gas-phase dissociative ionization e⁻ + CoCp(C2H4)2 → CoCp(C2H4)⁺ + C2H4 + 2 e⁻ by B2GP-PLYP-D3(BJ)//ωB97X-D3(BJ) (remark: not checked against measurements; the double hybrid and the other functionals disagree) => 0 K thermochemical threshold energy 8.77 eV
rearrangement of adsorbed Ta(CH3O)3(NH2) to adsorbed Ta(CH3OH)(CH3O)2(NH) on the N-terminated (10-11) surface of ε-TaN by rev-vdW-DF2 (remark: this method missed its lab check) => activation energy from the adsorbed reactant 1.13 eV
3C-SiC (F-43m) with N on 6.25% of the C sites (3.0×10²¹ cm⁻³), periodic array of neutral dopants, at the undoped r2SCAN lattice, no spin-orbit coupling by TASK on r2SCAN geometries (remark: not checked against measurements) => doped-to-undoped band velocity ratio at the Fermi surface, corrected for supercell band folding 1.01, retained spectral weight (unfolded band, Fermi surface) 96 %, site-projected band weight on N (Fermi surface) 3.1 %, site-projected band weight at the Fermi surface (replaced atom, before doping) 1.6 %
the gas-phase dissociation AlH(SiMe3) → AlH + SiMe3 by PBE0-D3(BJ)//ωB97X-D3(BJ) (remark: not checked against measurements) => energy required to break the bond at T = 0 K 1.64 eV